First-principles data

With optB86b-vdW on r²SCAN geometries, we obtain for dissolved Cd in tetragonal NbAl$_{3}$ (niobium trialuminide) in I4/mmm (chemical-potential range limited by precipitation of the pure elements or by vacancies forming spontaneously, without other compounds as competing phases) (remark: the same calculation in r2SCAN missed its lab check) an equilibrium E$_{a}$ for Al-vacancy-assisted diffusion from the ground-state site, Nb-rich of 2.58 eV and an equilibrium activation energy Q for diffusion via Al vacancies in the Al-rich limit, measured from its lowest-energy site of 3.14 eV. Calculations on dissolved Sb in cubic AuAl$_{2}$ (purple gold) in Fm-3m (chemical-potential range limited by precipitation of the pure elements or by vacancies forming spontaneously, without other compounds as competing phases) with DFT (r2SCAN) (remark: this method missed its lab check) yield an equilibrium E$_{a}$ for Al-vacancy-assisted diffusion from the ground-state site, Au-rich of 1.93 eV and an equilibrium activation energy Q for diffusion via Al vacancies in the Al-rich limit, measured from its lowest-energy site of 3.56 eV.